Calculated properties

formula, space group, case, method, remark, result
Y8Te, P-62m, "Lu substituting for Y (12-fold site), 1 in 24", PET-OMat-S (machine-learned potential), -, substitution energy 0.09 eV
neptunium chloride NpCl3, "P6_3/m, #176", "(0001) face, 6.3 Å thick", HSEsol, -, net magnetic moment 1.00 μB/atom
gallium oxide Ga2O3, "R3m, #160", "Si incorporated on the Ga sublattice (5-fold site), substituted fraction x = 1/14", LAK, doubtful: it includes the strain energy of another functional's geometry, substitution energy -0.27 eV
scandium zinc nitride Sc2ZnN, "Cmcm, #63", "(001) face, 13.3 Å thick", HSE06, -, work function 3.53 eV
Ca2Ag3Ga4Al intermetallic, "P-4m2, #115", "neutral O interstitial, supercell size: 30 atoms", BEEF-vdW, -, density of states within about 0.4 eV of the Fermi level 0.416 states/eV per atom
Sc3Zn2Ga intermetallic, "P-3m1, #164", "(11-20) face, 9.3 Å thick", LDA, -, density of states within about 0.2 eV of the Fermi level 1.091 states/eV per atom
NaBi2 intermetallic, "Fd-3m, #227", "K incorporated on the Na sublattice, doped with 25% potassium", AM05, doubtful, density of states within about 0.4 eV of the Fermi level 0.401 states/eV per atom
Nb3V3Pt2 intermetallic, "R32, #155", "(10-10) face, 6.1 Å thick", vdW-DF, -, work function 3.60 eV
orthorhombic La2CuO4, -, -, HSE06, -, density of states within about 0.4 eV of the Fermi level 0.109 states/eV per atom
Ga4NP2Sb (11-20), "P3m1, #156", 7.6 Å thick, r2SCAN, -, ionization energy 5.10 eV
MnIr5 intermetallic, "Cmmm, #65", "(010) face, 17.0 Å thick", PBEsol, -, net magnetic moment 0.30 μB/atom
TiAuZn2 intermetallic, "F-43m, #216", -, PBEsol, -, density of states within about 0.2 eV of the Fermi level 0.490 states/eV per atom; mean Fermi velocity 4.079 10⁵ m/s; shear modulus (Hill average) 29.75 GPa; Young's modulus (Hill average) 83.26 GPa; elastic constant C11 145.6 GPa; elastic constant C12 134.1 GPa
zirconium aluminum antimonide Zr5AlSb3, "P6_3/mcm, #193", "Sn incorporated on the Al sublattice, substituted fraction x = 1/4", PBEsol, -, density of states within about 0.4 eV of the Fermi level 0.477 states/eV per atom
NaAg2BiBr6, R3, "Zn substituting for Na, 1 in 4", PBEsol, -, calculated widest gap near the Fermi level 1.052 eV; calculated gap between filled and empty levels 0.000 eV
HgPo (10-10), "P3_121, #152", 9.3 Å thick, PBEsol, -, work function 4.56 eV
sodium iridium oxide Na2IrO4, "C2/m, #12", "(001) face, 10.4 Å thick", vdW-DF-cx, -, density of states within about 0.2 eV of the Fermi level 0.615 states/eV per atom; spin polarisation near the Fermi level 89.28 %; largest spin moment on one atom 0.445 μB